DFT results

According to vdW-DF3-opt2, SrI2 in P-3m1 has a formation enthalpy of -1.72 eV atom⁻¹. Experiment gives SrI2 (Pbca) a formation enthalpy of -135.5 kcal/mol (298 K).

At the r²SCAN level, K7Cu2F11 in Amm2 shows a ρ of 3.02 g cm⁻³, an energy relative to the most stable decomposition products of 70 meV atom⁻¹ and a cohesive energy of 3.77 eV atom⁻¹.